DFT results

SiC (#186), P on Si's site at the double Shockley stacking fault (6,2) on (0001), 4H polytype, Zhdanov numbers counted towards the Si face, charge +1 / HSE06 on r²SCAN geometries (VASP) (remark: not checked against measurements; uncertain by about 0.01 eV from the potential step across the fault) / energy change on moving the guest from a bulk cubic site on its lower-energy side of the polar fault to the site nearest the fault plane (negative if bound): 0.098 eV / energy change on moving the guest from a bulk cubic site on its lower-energy side of the polar fault to the lowest-energy site near the fault (negative if bound): 0.032 eV